{"compound": "gaseous Fe(CO)4(PF3)", "system": "name: tetracarbonyl(trifluorophosphine)iron", "method": "ωB97X-D3(BJ)", "θ_max(C–Fe–P) [degrees]": 120}